Calculated properties

Crystal, Symmetry, System, Method, Remark, Result
SnGe5C2, Cm, "Si substituting for C (next to 2 Ge and 2 Sn), 1 in 8", HISS, -, density of states within about 0.4 eV of the Fermi level 0.010 states/eV per atom
tetragonal Mn₂GdSi₂, I4/mmm, "(100) surface, 7.7 Å film", HSE06, doubtful, work function 4.1 eV
SrWO4, P2/c, "(010) surface, 17.3 Å film", HISS, -, calculated smallest direct gap 5.746 eV
tetragonal copper zinc tin sulphide (Cu₂ZnSnS₄), I4̄2m, "selenium substitutional on tin (Se_Sn), 1 in 4", r²SCAN+SOC, doubtful: it includes the strain energy of another functional's geometry, substitution energy 2.9 eV
orthorhombic Pt₅Co, Cmmm, -, r²SCAN, -, net magnetic moment 0.6 μB per atom
sodium titanium disulfide (NaTiS₂), -, "slab model of the (112̄0) surface, about 10 Å thick", TM, -, work function 3.6 eV
tetragonal calcium squarate (CaC₄O₄), I4₁/amd, "(110) surface, 7.3 Å film", HISS, -, calculated band gap 5.8 eV
tetragonal NiPt₂Co, I4/mmm, "(100) surface, 7.5 Å film", r²SCAN+rVV10, -, work function 5.1 eV
monoclinic SnPbSSe, Cm, "(010) surface, 6.3 Å film", vdW-DF2, doubtful: it includes the strain energy of another functional's geometry, surface energy 0.4 J/m²
Ti5NbIr6, Immm, "(010) surface, 10.5 Å film", HSE06, -, calculated band gap 0.0 eV
monoclinic Ca₅Sr₂Ba₅, C2/m, "neutral vacancy on the calcium sublattice (V_Ca) (site 3 of 3), 36-atom cell", r²SCAN, -, density of states within about 0.4 eV of the Fermi level 1.419 states/eV per atom
HfTi2Se6, P-31c, -, HSE06+D3(BJ), doubtful, calculated band gap 0.4 eV
tetragonal CaBaO₂₀, I4/mmm, -, vdW-DF-cx, -, calculated band gap 0.0 eV
trigonal Pt₂RhRu₃, P3m1, "neutral vacancy on the platinum sublattice (V_Pt) (next to 9 Pt and 3 Ru), 54-atom cell, from the pure elements", r²SCAN, -, formation energy 0.9 eV
tetragonal AlTi₂, I4/mmm, "neutral vacancy on the aluminum sublattice (V_Al), 27-atom cell", r²SCAN, -, density of states within about 0.4 eV of the Fermi level 0.732 states/eV per atom
Sn2Te5, C2/m, "(010) surface, 4.3 Å film", r²SCAN, -, surface energy 0.3 J/m²
monoclinic Sn₂Cd₂PSb₃, C2, -, PBEsol, -, volume 32 Å³ per atom
La8Bi3Te4Se, R-3m, "W substituting for Bi, 1 in 6", HSE06, -, density of states within about 0.4 eV of the Fermi level 0.384 states/eV per atom
trigonal RuPbTeO₆, P312, "(112̄0) surface, 7.9 Å film", HSE06, -, electron affinity 5.9 eV
cubic Ir₃V, Pm3̄m, "copper substitutional on vanadium (Cu_V), 1 in 8", r²SCAN, -, density of states within about 0.4 eV of the Fermi level 0.645 states/eV per atom
rhombohedral In₂Pd₄LaMg, R3̄m, "(112̄0) surface, 6.8 Å film", HSE06, doubtful, density of states within about 0.2 eV of the Fermi level 0.394 states/eV per atom
orthorhombic GaTa₃N, Cmcm, -, r²SCAN, -, bulk modulus 247 GPa
ScRu2Ga2, P4/mbm, -, r²SCAN, -, lattice constant a 7.074 Å; lattice constant c 3.023 Å
ZrNi2Si2, I4/mmm, "Nb substituting for Zr, 1 in 5", r²SCAN, -, density of states within about 0.4 eV of the Fermi level 0.583 states/eV per atom